First-principles data

At the AMSET without the carriers' screening of phonons (r2SCAN's bands fitted to HSE06's, with spin-orbit coupling) level, HgBeS2 (I-42d) shows a hole mobility at 600 K (AMSET) of 4 cm² V⁻¹ s⁻¹, a maximum p-type power factor at 600 K from AMSET of 9.5 μW/(cm K²), a Seebeck coefficient calculated with AMSET at 600 K and a hole concentration of 10¹⁹ cm⁻³ of 479 μV/K, a maximum p-type thermoelectric figure of merit at 600 K (assumed κL) of 0.39, a hole mobility μh at 600 K along the second-highest-mobility axis (AMSET) of 4 cm² V⁻¹ s⁻¹ and a 1/τ_POP (holes, pure crystal, 600 K) of 364.0 per ps.
At the AMSET without the carriers' screening of phonons (r2SCAN's bands fitted to HSE06's, with spin-orbit coupling) level, Cu2BeSnS4 (#82) (temperature: 600, bands: hse06, carriers: holes, doping: 19) shows a hole mobility at 600 K (AMSET) of 18 cm² V⁻¹ s⁻¹, a hole mobility μh at 600 K along the second-highest-mobility axis (AMSET) of 17 cm² V⁻¹ s⁻¹, a Fröhlich scattering fraction for holes in the impurity-free crystal at 600 K of 95 %, a 1/τ_POP (holes, pure crystal, 600 K) of 92.2 per ps, a hole drift mobility μ computed using AMSET at a carrier density of 10¹⁹ cm⁻³ and 600 K of 13 cm² V⁻¹ s⁻¹ and a σ (p = 10¹⁹ cm⁻³, 600 K, AMSET) of 21 S/cm.